InGaTe3 (Cc)
functional: the Wannier-Mott model (on r2SCAN's masses and permittivity)
remark: by the Wannier-Mott model
theoretical binding energy of the exciton associated with the optical gap: 0.02 eV